First-principles data

r2SCAN+D3(BJ) gives rock-salt strontium selenide (#225) a calculated band gap of 2.61 eV. Experimentally, it has a band gap of 3.81 eV (NaCl type, single crystal, 2 K, indirect, X conduction band to Γ valence band).
DFT-LDA gives a nanosheet of CdI2-type iron(II) bromide (#164) (layer count 1) a work function of 5.14 eV.
PBE+D3(BJ) predicts that BiSbGa2Te6 (#6) has a formation energy of -0.17 eV per atom.
DFT (PBEsol) gives Fe3Ge2 (11-20) (#187) (3.9 Å thick) a density of states within about 0.2 eV of the Fermi level of 1.174 states/eV per atom, a spin polarisation near the Fermi level of -30.60 % and a largest spin moment on one atom of 1.991 μB.
DFT-LDA predicts that ordered Cs0.2K0.8 (#12) has a shortest distance between two atoms of 4.314 Å.
r2SCAN+D3(BJ) predicts that the neutral S self-interstitial in Sb6SSe4Te4 (#8) (30-atom supercell, elemental reference states) has a formation energy of 0.97 eV.
r2SCAN meta-GGA predicts that ordered Sn0.5Ge0.5O2 (#65) has a calculated band gap of 1.77 eV.
DFT (PBE) predicts that the (110) surface of Mn2NiAu (P4/mmm) (6.3 Å film) has a work function of 4.45 eV.
LDA (VWN) gives NiSi (Pmmn) (under +0.75% of biaxial strain in the (001) plane) a density of states within about 0.4 eV of the Fermi level of 0.293 states/eV per atom.
PBE+D3 gives the (110) surface of CdO (F-43m) (7.2 Å film) a surface energy of 1.04 J/m². Experimentally, CdO (Fm-3m) has a mean surface energy of 0.5 J/m² (rough surface enthalpy from heat of dissolution of powder, heat of solution calorimetry).
DFT (PBEsol) gives Cd2PCl (#156) a formation energy of -0.33 eV per atom.
PET-MAD-S 1.6 (machine-learned potential) predicts that InCuSSe (#160) has a formation energy of -0.55 eV per atom.
DFT (PBEsol) gives CaSrPBr (110) (#123) (6.1 Å thick) a mean distance to the nearest neighbour of 2.926 Å, a distance between the film's outermost nuclei of 3.256 Å and a shortest distance between two atoms of 2.924 Å.
optB88-vdW predicts that Pt substituting for Ru in RuGe (Pm-3m) (1 in 16) (remark: doubtful: it includes the strain energy of another functional's geometry) has a substitution energy of 0.12 eV.
r2SCAN+rVV10 predicts that an As-on-S substitution (3-fold site) in HgPbS2 (#160) (12.5% As substitution) has a lattice constant a of 4.060 Å, a lattice constant c of 22.82 Å, a mean distance from the doped site to its 3 nearest neighbours of 2.599 Å and a change in volume per atom of 1.147 %.
DFT (PBEsol) gives RuLaSrBaO6 (#146) a volume of 15.0 Å³ per atom.